DFT results

ωB97M-V//PBE0-D3(BJ) gives the gas-phase reaction AlH2(vinyl) → AlH3 + C2H2 (remark: not checked against measurements; the saddle lies below the separated products) a single-step enthalpy barrier at 298 K of 182.5 kJ/mol, a single-step barrier height in Gibbs free energy at 298 K and 1 bar of 185 kJ/mol, a single-step barrier height in Gibbs free energy at 500 K and 1 bar of 186 kJ/mol and a single-step barrier height in Gibbs free energy at 700 K and 1 bar of 187 kJ/mol.
PBE0-D3(BJ)//ωB97X-D3(BJ) gives the addition channel of the gas-phase MoOCl3 + SiH4 reaction leading to Mo(SiH3)(OH)Cl3 (remark: not checked against measurements) an activation enthalpy at 298 K relative to the separated reactants on the doublet surface of 129.6 kJ/mol.